Computed values

* silicon (100)-(2×1) with a single hydrogen on each dimer atom, etch step H2O2(g) → H2O (near the surface, with no covalent bond to it) + O (on the site's own Si and its neighbour Si), with the surface's Si-Si parted (the first reaction of H2O2 near the Si-H end group's bond of (*Si)2(*SiH)SiH), simulation cell with a 1.18 nm² cross-section parallel to the surface: HSE06-D3(BJ)//r²SCAN+rVV10 (remark: not checked against measurements) binding energy of the reactant on the surface before reaction (negative if bound) -0.27 eV, product energy with respect to the separated reactants -5.24 eV
* amorphous SiO2 with an areal OH density of 4.1 groups/nm², reaction O-H* + SiMe3(OMe) → O-SiMe2(OMe)* + CH4 (first ligand exchange), cell cross-section 1.45 nm² parallel to the surface: ωB97M-V//r²SCAN+rVV10 with a CCSD(T) cluster correction (remark: not checked against measurements; one patch of a glass that a learned potential made; the reference surface relaxed to a lower form) pre-reaction adsorption energy, negative when bound -1.05 eV, E_rxn (separated products vs. separated reactants) -1.68 eV, E(adsorbed products) − E(separated reactants), before desorption -1.96 eV, product desorption energy 0.28 eV